DFT results

GGA-PBEsol gives Ni₃CdGe₄Se₈ in Pm (remark: doubtful: it includes the strain energy of another functional's geometry) an E_form of -0.13 eV per atom.
PBE+U gives Gd2NiPtO6 in P21/c an E_form of -2.52 eV per atom.
GGA-PBE predicts that HfSiC2 in P3m1 has an E_form of -0.09 eV per atom.
r²SCAN gives BiAlO₃ in R3m an E_form of -2.31 eV per atom.
DFT-LDA gives K2LiLuCl6 in R-3m an E_form of -2.25 eV per atom.
PET-OMat-S (machine-learned potential) predicts that TaWTe₄ in P6̄m2 (remark: doubtful: it includes the strain energy of another functional's geometry) has an E_form of -0.20 eV per atom.
DFT-LDA gives WSiO₄ in P4̄2₁m an E_form of -2.52 eV per atom.
GGA-PBE gives Co₈Si₃Ge in Pm (spins ferromagnetic) (remark: doubtful: it includes the strain energy of another functional's geometry) an E_form of -0.32 eV per atom.
SevenNet-l3i5 (machine-learned potential) predicts that Cr2Ga in I4/mmm has an E_form of -0.09 eV per atom.
PBE+U gives Ni₃Sb₄O₆F₆ in I4̄3m an E_form of -2.05 eV per atom.
optB88-vdW gives Co₂TiAg in Pmm2 (remark: doubtful: it includes the strain energy of another functional's geometry) an E_form of 0.14 eV per atom.
RPBE gives Nb₃CP₂ in P3̄m1 (remark: doubtful: it includes the strain energy of another functional's geometry) an E_form of -0.53 eV per atom.
PBE+D3(BJ) gives Cd₃S₂Se in C2 an E_form of -0.57 eV per atom.
r²SCAN predicts that PtCuGe₂ in Pnnm (remark: doubtful: it includes the strain energy of another functional's geometry) has an E_form of -0.22 eV per atom.
PBE+U gives Li₂MnFeO₄ in C2/c an E_form of -2.06 eV per atom.
GGA-PBEsol gives InGa₂YN₄ in P3m1 an E_form of -0.55 eV per atom.
GGA-PBE gives Mo₂Ta₂CN₃ in P3m1 an E_form of -0.63 eV per atom.
MACE-MPA-0 (machine-learned potential) predicts that Zn₄SeTe₃ in P4̄m2 has an E_form of -0.54 eV per atom.
SevenNet-l3i5 (machine-learned potential) predicts that Cs2RbF3 in I4/mmm has an E_form of -2.68 eV per atom.
r²SCAN gives Pt₂Si₃C₃Sn₂ in P3m1 (remark: doubtful: it includes the strain energy of another functional's geometry) an E_form of 0.06 eV per atom.
DFT-LDA predicts that ScNbPb₂F₆ in Amm2 (remark: doubtful: it includes the strain energy of another functional's geometry) has an E_form of -2.50 eV per atom.
WC predicts that ZrNiSi₂ in P4/mmm has an E_form of -0.53 eV per atom.
GGA-PBEsol gives PbZrO₃ in Amm2 (remark: doubtful: it includes the strain energy of another functional's geometry) an E_form of -2.55 eV per atom.
GGA-PBEsol predicts that AuLi₃Se₂ in Cmme has an E_form of -0.73 eV per atom.
GGA-PBE predicts that ZrTi₃Si₄ in Pmmm (remark: doubtful: it includes the strain energy of another functional's geometry) has an E_form of -0.52 eV per atom.
GGA-PBE gives AgScPt₃O₈ in R3m (remark: doubtful: it includes the strain energy of another functional's geometry) an E_form of -0.97 eV per atom.
GGA-PBEsol predicts that CdHgTe₂ in R3m has an E_form of -0.26 eV per atom.
PET-OMat-S (machine-learned potential) predicts that AuLiAl₄ in Cccm has an E_form of -0.16 eV per atom.
MACE-MPA-0 (machine-learned potential) predicts that InAlPI in P4mm (remark: doubtful: it includes the strain energy of another functional's geometry) has an E_form of -0.05 eV per atom.
r²SCAN gives MgSnGe₂As₄ in Cm an E_form of 0.10 eV per atom.
GGA-PBEsol predicts that Cu₂SSe in P3m1 has an E_form of -0.17 eV per atom.
r²SCAN gives HfTa2N3 in P2/m an E_form of -1.32 eV per atom.